Computed values

Compound & Symmetry & Case & experiment & Functional & Theoretical band gap [eV] \\
\hline
Ge3Ga3Sb3SeS2 & P31m & - & - & r²SCAN+rVV10 & 0.66 \\
CdZn5S4Se2 & P3m1 & at 2 GPa & - & HSE06 & 2.59 \\
ordered Sc0.4In0.4Al0.2N & R3m & at 2 GPa & - & r²SCAN & 2.19 \\
1T-hafnium diselenide & P-3m1 & +1.2% shear strain between [1-100] and [11-20] & unstrained HfSe2 (P-3m1): band gap = 1.1 eV & HSE06+D3(BJ) & 1.10 \\
Cs3KRb2Au3Cl3 & Cm & - & - & PBEsol & 2.76 \\
Ba2NiCu & R3m & on the lattice of Ba2PtCu & - & HSE06 & 0.00 \\
Hf2NbCN & R3m & - & - & HISS & 0.00 \\
ordered CaS0.5Se0.5 & R3m & on the lattice of Sr2SSe & - & HSE06 & 3.19 \\
ordered Mg0.25Zn0.75S0.5Te0.5 & R3m & - & - & r²SCAN+SOC & 0.69 \\
KAgBr2 & P4/nmm & - & - & DD-r²SCANH & 4.33 \\
Be3MgSeTe3 & R3m & -2.4% uniaxial strain along [0001], other dimensions held & - & r²SCAN-L & 1.90 \\
Y2Sc2AlN5 & R3m & +1% uniaxial strain along [1-100] & - & GW (G₀W₀@r²SCAN) & 0.86 \\